DFT results

Pd-Cu-In compound Pd4Cu3In2 (C2/m), neutral copper antisite on the palladium site (Cu_Pd) (next to 6 Cu, 3 In and 3 Pd), supercell of 36 atoms by BEEF-vdW → density of states within about 0.4 eV of the Fermi level 0.340 states/eV per atom
TaB (Cmcm), Ag substituting for Ta, 1 in 14 by DFT-r2SCAN → substitution energy 4.54 eV